{"compound": "CoMo3B3 (001)", "space_group": "Cmcm", "system": "outermost layer half a layer of Co, subsurface MoB", "method": "r²SCAN", "E_vac − EF [eV]": 4.58}
{"compound": "CaCu5-type Co5Y (10-10)", "system": "outermost layer YCo, subsurface Co", "method": "r²SCAN", "E_vac − EF [eV]": 3.22}
{"compound": "LaCo5P3", "space_group": "Cmcm", "system": "(001) surface, ending in LaP over Co", "method": "r²SCAN", "E_vac − EF [eV]": 2.74}
{"compound": "CaPd4Ag", "space_group": "F-43m", "system": "(111) surface, ending in 3 Pd over Ca", "method": "r²SCAN", "E_vac − EF [eV]": 5.11}
{"compound": "Zn2PtSc (001)", "space_group": "Pmmn", "system": "outermost layer 2 Zn, subsurface Pt", "method": "r²SCAN", "E_vac − EF [eV]": 4.36}
{"compound": "ordered Sc3.5Ga1.5N (010)", "space_group": "Cmmm", "system": "outermost layer Sc, subsurface Ga", "method": "r²SCAN", "E_vac − EF [eV]": 3.32}
{"compound": "SnDyLi (10-10)", "space_group": "P6_3mc", "system": "outermost layer 2 Dy, subsurface Li2Sn2", "method": "r²SCAN", "E_vac − EF [eV]": 2.56}
{"compound": "Rh2YbGe2 (001)", "space_group": "I4/mmm", "system": "outermost layer Yb, subsurface Ge", "method": "r²SCAN", "E_vac − EF [eV]": 2.64}
{"compound": "Bi2PtPdSr (100)", "space_group": "P2_1/m", "system": "outermost layer Bi, subsurface SrPdBi", "method": "r2SCAN+rVV10", "E_vac − EF [eV]": 3.87}
{"compound": "Cu7Si (100)", "space_group": "Fm-3m", "system": "outermost layer 4 Cu, subsurface Cu3Si", "method": "r²SCAN", "E_vac − EF [eV]": 4.55}
{"compound": "Y5HfN6", "space_group": "C2/m", "system": "(10-1) surface, ending in N over Y5HfN4", "method": "r²SCAN", "E_vac − EF [eV]": 1.82}
{"compound": "Al2Ru3La5 (110)", "space_group": "I2_13", "system": "outermost layer Al, subsurface Ru", "method": "r²SCAN", "E_vac − EF [eV]": 3.14}
{"compound": "InPt2Y2 (100)", "space_group": "P4/mbm", "system": "outermost layer Pt, subsurface Y", "method": "r²SCAN", "E_vac − EF [eV]": 3.69}
{"compound": "Mn3La11C18 (0001)", "space_group": "R-3", "system": "outermost layer La, subsurface La9Mn3C18", "method": "r²SCAN", "E_vac − EF [eV]": 2.81}
{"compound": "Zn3AuIr2 (110)", "space_group": "Cmmm", "system": "outermost layer Au, subsurface Zn", "method": "r²SCAN", "E_vac − EF [eV]": 4.71}
{"compound": "Ca2RhAl3", "space_group": "P63/mmc", "system": "(10-10) surface, ending in Ca2Al over 2 Al", "method": "r²SCAN", "E_vac − EF [eV]": 2.90}